First-principles data

1. Si5GeN8 (Pm), -1.5% uniaxial strain along [100]: DFT-PBEsol longest distance from N to its first shell of neighbours 1.829 Å, mean transverse strain 0.420 %